Computed values

Tl2AmP2S7 in C2/m | r²SCAN+rVV10 | volume: 24.7 Å³ per atom